DFT results

With r²SCAN, we obtain for an O atom (neighbours In at 2.07 Å (which has 5 O), In at 2.11 Å (5 O), In at 2.15 Å (6 O); 2.51 Å from the defect) at an O vacancy holding one H (charge -1; as H on metal; the missing O was bonded to 1 In, 1 Ga and 2 Zn; nearest metals Ga at 1.7 Å, Zn at 1.9 Å, In at 2.4 Å, Zn at 2.5 Å and Ga at 3.5 Å) in InGaZnO$_{4}$ (amorphous, quench rate = 3 K/ps) (remark: such values missed their lab check; a learned potential made the glass; it may ionize in a larger cell; metals trap two of the electrons, and in HSE06 such forms are almost never as stable as charge +1) a ¹⁷O NMR quadrupolar coupling parameter C_Q of 6.19 MHz and an electric field gradient asymmetry parameter of 0.18.
Calculations on an O atom (neighbours Zn at 1.83 Å (which has 3 O), In at 2.09 Å (5 O), In at 2.11 Å (6 O); 2.98 Å from the defect) at an O vacancy (charge +2; the missing O was bonded to 2 In and 2 Zn; nearest metals Zn at 1.9 Å, In at 2.2 Å, In at 2.3 Å, Zn at 2.5 Å and In at 3.6 Å) in amorphous In-Ga-Zn-O (In:Ga:Zn = 3:1:2) with HSE06 on r²SCAN geometries (remark: such values missed their lab check; a learned potential made the glass) yield a ¹⁷O NMR quadrupolar coupling parameter C_Q of 4.39 MHz and an electric field gradient asymmetry parameter of 0.16.
With r²SCAN, we obtain for an O atom (bonded to 2 In and 2 Zn at 1.98 to 2.24 Å) in amorphous indium-zinc oxide (1:5 In:Zn) (pristine, quenched model 1) (remark: such values missed their lab check; a learned potential made the glass) a ¹⁷O NMR quadrupolar coupling parameter C_Q of -3.32 MHz and an electric field gradient asymmetry parameter of 0.30.
With r²SCAN with semicore states, we obtain for an O atom (bonded to 2 Ga and 2 Zn at 1.84 to 2.24 Å) in amorphous In-Ga-Zn-O (In:Ga:Zn = 1:1:2) (pristine, quenched model 4) (remark: such values missed their lab check; a learned potential made the glass) a ¹⁷O NMR quadrupolar coupling parameter C_Q of -3.12 MHz.